Computed values

Within DFT (r2SCAN), tetragonal VTi₂Si₂ (space group P4/mbm) (remark: doubtful: two programs disagree under PBEsol) is found to have an extinction coefficient at 589 nm of 2.885.